TaNbW2 in Fm-3m by rSCAN -> electronic DOS in a window of about ±0.2 eV centered on the Fermi energy 0.707 states/eV per atom, ⟨vF⟩ 6.867 10⁵ m/s
TiNb intermetallic in Fd-3m by HSE06 -> electronic DOS in a window of about ±0.2 eV centered on the Fermi energy 1.506 states/eV per atom, ⟨vF⟩ 3.688 10⁵ m/s